| compound | symmetry | system | method | remark | result |
|---|---|---|---|---|---|
| HfTi5N6 | P2/m | -3.6% biaxial strain in the (001) plane | PET-OMat-S (machine-learned potential) | - | energy relative to the unstrained cell 40.58 meV/atom; mean in-plane stress, positive in tension -19.11 GPa |
| C4GeSi4Sn | R3m | under biaxial strain of +1.6% in the (0001) plane | SevenNet-0 (machine-learned potential) | - | energy relative to the unstrained cell 6.087 meV/atom; mean in-plane stress, positive in tension 4.586 GPa |
| O6Pb2TiZr | Amm2 | uniaxial strain ∥ [010]: +2%, transverse dimensions constant | DFT (PBE) | - | energy relative to the unstrained cell 3.142 meV/atom; uniaxial stress, positive in tension 3.801 GPa |
| HfN3NbZr | I4mm | under biaxial strain of -0.8% in the (001) plane | PET-MAD-S 1.6 (machine-learned potential) | - | energy relative to the unstrained cell 2.646 meV/atom; mean in-plane stress, positive in tension -4.746 GPa |
| LiMg2Pt | Fm-3m | under biaxial strain of -1% in the (111) plane | PET-OMAD-S (machine-learned potential) | - | energy relative to the unstrained cell 1.665 meV/atom; mean in-plane stress, positive in tension -1.673 GPa |
| S7SeSn4 | R3m | uniaxially strained by -1.2% along [11-20] | DFT (PBEsol) | - | energy relative to the unstrained cell 0.763 meV/atom; uniaxial stress, positive in tension -0.833 GPa |
| Co5Cu3 | P-6m2 | biaxially strained by +2.4% in the (0001) plane, cell otherwise fixed | DFT (PBE) | doubtful | energy relative to the unstrained cell 14.82 meV/atom |
| GeO8Si2Sn | P1 | uniaxially strained by -0.8% along [001] | rigid-ion Morse (force field) | - | energy relative to the unstrained cell 0.476 meV/atom; uniaxial stress, positive in tension -1.065 GPa |
| MoO6W | P21 | shear strain of +1.12% between the [100] and [010] directions | WC | - | energy relative to the unstrained cell 0.277 meV/atom; shear stress 0.625 GPa |
| In4Sb3Bi | Pmm2 | +3% shear strain between [010] and [001] | DFT (PBEsol) | - | energy relative to the unstrained cell 2.319 meV/atom; shear stress 0.720 GPa |
| In3AlN4 | Pm | +2% uniaxial strain along [100], other dimensions held | DFT (PBEsol) | - | energy relative to the unstrained cell 4.407 meV/atom; uniaxial stress, positive in tension 5.178 GPa |
| F2Ge | Pnma | under biaxial strain of +0.75% in the (001) plane | PBE+D3(BJ) | - | energy relative to the unstrained cell 0.221 meV/atom; mean in-plane stress, positive in tension 0.293 GPa |